Computed values

Q: What does r2SCAN+rVV10 give for the etch step (*O)3SiH + H2O(g) → (*O)3Si(OH) + H2(g) (H2O replacing H) on α-cristobalite SiO2(101) with 4.9 Si-H per nm² (in-plane cell area of 1.63 nm²) (remark: not checked against measurements)?
A: The energy change on adsorption of the intact reactant (negative if bound) is -0.28 eV, the reaction energy from separated reactants to separated products is -1.08 eV, the ΔE_rxn from isolated reactants to adsorbed products (before desorption) is -1.14 eV and the energy required to desorb the volatile reaction product is 0.06 eV.

Q: What does HSE06-D3(BJ)//r2SCAN+rVV10 give for the etch step (*Si)GeCl3 + HCl(g) → *SiH + GeCl4(g) (HCl breaking the last Ge-Si back bond) on Si(111) with a single hydrogen atom chemisorbed on each first-layer silicon atom (in-plane cell area of 1.15 nm²) (remark: not checked against measurements)?
A: The energy change on adsorption of the intact reactant (negative if bound) is -0.26 eV, the reaction energy from separated reactants to separated products is 0.46 eV, the ΔE_rxn from isolated reactants to adsorbed products (before desorption) is 0.03 eV and the energy required to desorb the volatile reaction product is 0.42 eV.